Calculated properties

* iron phosphate-II, T = 600 K: r2SCAN+U frequency below which heat is carried in 100 nm grains (50%) 113 cm-1, frequency below which heat is carried in 100 nm grains (90%) 325 cm-1
* scheelite-type praseodymium arsenate, T = 600 K: r²SCAN frequency below which heat is carried in 100 nm grains (50%) 84 cm-1, frequency below which heat is carried in 100 nm grains (90%) 233 cm-1